[r2SCAN meta-GGA] ThRu₂SiC (space group Cmcm): ε″ (interband, 3 eV) = 17, ε″ (interband, 5 eV) = 8.2
[r2SCAN meta-GGA] YAuSi (space group P6₃/mmc): width of the energy range where the principal components of Re ε differ in sign = 0.00 eV, mean imaginary part of the interband dielectric function from 800 to 2500 nm = 30
[r2SCAN meta-GGA] Y₂Au₃Zn₄Ga (space group P4̄m2): bulk elastic modulus = 101 GPa
[r2SCAN meta-GGA] Ca₂Pd₆Ge (space group C2/m): ε″ (interband, 3 eV) = 9.9, ε″ (interband, 5 eV) = 5.4
[r2SCAN meta-GGA] Cu₂AuSbSe₄ (space group I4̄2m): theoretical Eg = 0.0 eV
[HSE06 hybrid DFT] K4SnBr6 (space group R-3c): theoretical Eg = 4.1 eV
[r2SCAN meta-GGA] MnFeCo2P2 (space group Pmc21): Mn atomic magnetic moment μ(Mn) = 3.23 Bohr magnetons, Fe atomic magnetic moment μ(Fe) = 0.60 Bohr magnetons
[r²SCAN shifted to the HSE06 gap] Pr2PtO4 (space group Cmce): refractive index at 589 nm for light polarized along a = 2.17, nb(589 nm) = 2.74, c-axis refractive index at 589 nm = 2.74